formula & system & functional & remark & transition level above valence band of 4H-SiC (+1/0) [eV] \\
\hline
O3≡Si• center with its central Si replaced by P near the polar-face 4H-SiC/SiO$_{2}$ interface & 4.6 Å into the amorphous SiO2 from interface 1, the Si face, (0001), of 4H-SiC against SiO2 & HSE06 & one site in one model; one charge is only metastable; this method missed its lab check & -0.22 \\